First-principles data

hexagonal Co5Pt [P-62m]
functional: LDA
volume per atom: 11.0 Å³ per atom

tetragonal CoPd3 [P4/nmm]
functional: PBEsol
electronic density of states near the Fermi level (within about 0.2 eV): 1.432 states/eV per atom
spin polarization near E_F: -28.41 %
magnetocrystalline anisotropy per atom (positive favours an easy axis over an easy plane): -0.005 meV atom⁻¹
K_MCA (> 0 for an easy axis): -0.062 MJ/m³
orbital moment m_orb of the most strongly magnetic element: 0.084 Bohr magnetons
observed: Co0.25Pd0.75 (alloy, Fm-3m): magnetic anisotropy constant = 0.07 MJ/m³ (perpendicular film anisotropy Ku = MsHk/2, 50 nm sputtered film on MgO seed, nominal composition, approximate)

HfPtSe4 [C2/m]
functional: HSE06+D3(BJ)
calculated lowest direct band-gap energy E_dir: 1.213 eV

orthorhombic Co4FePt6Rh [Pmm2]
functional: HSE06
calculated VBM–CBM gap: 0.00 eV

tetragonal Co3Ir4V [I4/mmm]
functional: BLYP
magnetic moment: 0.33 μ_B/atom

monoclinic Cu5F8In [C2/m]
functional: r2SCAN
remark: doubtful: it relaxed to a cell whose proportions differ from the given one's by over 8%
volume per atom: 13.7 Å³ per atom

tetragonal BaCl3Rb [P4/mbm]
functional: BEEF-vdW
effective mass of electrons: 0.49 m_e

rhombohedral Al2CLuNO [R-3m]
functional: HSE06
calculated lowest direct band-gap energy E_dir: 2.137 eV

tetragonal CoIr2Nb [P4/mmm]
functional: r2SCAN
frequency of the lowest Γ-point optical mode (negative values denote imaginary frequencies): 125.7 cm^-1

rhombohedral NaO4U [R-3m]
functional: OFR2
calculated VBM–CBM gap: 0.00 eV

monoclinic Gd3O3Sb [C2/m], P = 10 GPa
functional: HSE06
remark: not the ground state
calculated VBM–CBM gap: 0.96 eV

trigonal O6Sn2Zr [P-31m]
functional: PBEsol
frequency of the lowest Γ-point optical mode (negative values denote imaginary frequencies): 99.91 cm^-1
mean high-frequency relative permittivity: 4.751
directionally averaged long-wavelength refractive index: 2.180
n_e − n_o: -0.050